DFT results

Calculations on VPt$_{2}$Ge (I4/mmm) with PET-OMat-S (machine-learned potential) (remark: not the ground state) yield a single-crystal elastic constant C11 of 209.5 GPa, a single-crystal elastic constant C12 of 228.3 GPa, a single-crystal elastic constant C13 of 105.0 GPa, a single-crystal elastic constant C33 of 313.2 GPa and a single-crystal elastic constant C44 of 26.02 GPa.
Calculations on neptunium bismuthide (Fm$\bar{3}$m) with HSE06 (remark: doubtful: the cell is unstable against strain in DFT) yield a single-crystal elastic constant C11 of 179.1 GPa, a single-crystal elastic constant C12 of 5.34 GPa and a single-crystal elastic constant C44 of -23.40 GPa.
With SevenNet-l3i5 (machine-learned potential), we obtain for NiAgBi$_{4}$ (P4/mmm) a single-crystal elastic constant C11 of 63.08 GPa, a single-crystal elastic constant C12 of 55.05 GPa, a single-crystal elastic constant C13 of 40.01 GPa, a single-crystal elastic constant C33 of 57.92 GPa and a single-crystal elastic constant C44 of -1.71 GPa.
Calculations on cesium tetrabromomanganate(II) (I4/mmm) (at the lattice parameters of Cs$_{2}$MnCl$_{4}$) with HISS yield a single-crystal elastic constant C11 of 66.34 GPa, a single-crystal elastic constant C12 of 23.71 GPa, a single-crystal elastic constant C13 of 24.00 GPa, a single-crystal elastic constant C33 of 71.27 GPa, a single-crystal elastic constant C44 of -3.29 GPa and a highest spin moment of any atom of 4.644 Bohr magnetons.
With r2SCAN, we obtain for MoAl2 (I4/mmm) (remark: doubtful: the cell is unstable against strain in DFT) a single-crystal elastic constant C11 of 108.6 GPa, a single-crystal elastic constant C12 of 229.2 GPa, a single-crystal elastic constant C13 of 114.0 GPa, a single-crystal elastic constant C33 of 230.1 GPa and a single-crystal elastic constant C44 of 87.51 GPa.
With PET-MAD-S 1.6 (machine-learned potential), we obtain for LaLi3Al2 (P6/mmm) (remark: doubtful: the cell is unstable against strain in DFT) a single-crystal elastic constant C11 of 35.01 GPa, a single-crystal elastic constant C12 of 70.52 GPa, a single-crystal elastic constant C13 of 13.98 GPa, a single-crystal elastic constant C33 of 84.40 GPa and a single-crystal elastic constant C44 of 27.41 GPa.
Calculations on MgCu$_{5}$Sn (P4/mmm) with PET-OMat-S (machine-learned potential) yield a single-crystal elastic constant C11 of 91.31 GPa, a single-crystal elastic constant C12 of 93.97 GPa, a single-crystal elastic constant C13 of 71.97 GPa, a single-crystal elastic constant C33 of 135.5 GPa and a single-crystal elastic constant C44 of 27.97 GPa.
With PET-OMat-S (machine-learned potential), we obtain for InTi$_{3}$Bi$_{5}$ (P6/mmm) a single-crystal elastic constant C11 of 85.50 GPa, a single-crystal elastic constant C12 of 41.50 GPa, a single-crystal elastic constant C13 of 18.52 GPa, a single-crystal elastic constant C33 of 77.53 GPa and a single-crystal elastic constant C44 of -3.96 GPa.
Calculations on Li$_{7}$Cu (Fm$\bar{3}$m) with SevenNet-0 (machine-learned potential) yield a single-crystal elastic constant C11 of 12.44 GPa, a single-crystal elastic constant C12 of 15.15 GPa and a single-crystal elastic constant C44 of 13.45 GPa.
Calculations on SrZn$_{6}$ (P4/mmm) with PBEsol (remark: doubtful: the cell is unstable against strain in DFT) yield a single-crystal elastic constant C11 of 66.53 GPa, a single-crystal elastic constant C12 of 27.55 GPa, a single-crystal elastic constant C13 of 50.31 GPa, a single-crystal elastic constant C33 of 102.8 GPa and a single-crystal elastic constant C44 of -80.82 GPa.
With PET-MAD-S 1.6+D3(BJ) (machine-learned potential), we obtain for AuVF$_{6}$ (R$\bar{3}$) (at the lattice parameters of AgVF$_{6}$) a single-crystal elastic constant C11 of 38.27 GPa, a single-crystal elastic constant C12 of 34.70 GPa, a single-crystal elastic constant C13 of 23.89 GPa, a single-crystal elastic constant C33 of 27.14 GPa and a single-crystal elastic constant C44 of -17.30 GPa.
Calculations on titanium digermanide (I4/mmm) with PET-OMAD-S (machine-learned potential) (remark: doubtful: the cell is unstable against strain in DFT) yield a single-crystal elastic constant C11 of 108.3 GPa, a single-crystal elastic constant C12 of 139.8 GPa, a single-crystal elastic constant C13 of 82.66 GPa, a single-crystal elastic constant C33 of 185.2 GPa and a single-crystal elastic constant C44 of 104.5 GPa.
Calculations on magnesium hafnate (P4mm) with MACE-MPA-0 (machine-learned potential) (remark: doubtful: it relaxed to a cell whose proportions differ from the given one's by over 8%) yield a single-crystal elastic constant C11 of 153.5 GPa, a single-crystal elastic constant C12 of 30.92 GPa, a single-crystal elastic constant C13 of 43.96 GPa, a single-crystal elastic constant C33 of 76.16 GPa and a single-crystal elastic constant C44 of -53.17 GPa.
Calculations on TaRu$_{2}$ (P6$_{4}$22) with PET-MAD-S 1.6 (machine-learned potential) yield a single-crystal elastic constant C11 of 299.7 GPa, a single-crystal elastic constant C12 of 185.3 GPa, a single-crystal elastic constant C13 of 158.9 GPa, a single-crystal elastic constant C33 of 451.4 GPa and a single-crystal elastic constant C44 of -141.3 GPa.
With PBEsol, we obtain for KRhBr6 (R-3) a single-crystal elastic constant C11 of 19.24 GPa, a single-crystal elastic constant C12 of 26.10 GPa, a single-crystal elastic constant C13 of 17.99 GPa, a single-crystal elastic constant C33 of 36.33 GPa and a single-crystal elastic constant C44 of 11.91 GPa.
With PET-OMat-S (machine-learned potential), we obtain for Ba$_{2}$CoPtN (P4/mmm) (at the lattice parameters of Ca$_{2}$CoPtN) a single-crystal elastic constant C11 of 341.3 GPa, a single-crystal elastic constant C12 of 95.19 GPa, a single-crystal elastic constant C13 of 133.4 GPa, a single-crystal elastic constant C33 of 376.5 GPa and a single-crystal elastic constant C44 of 39.03 GPa.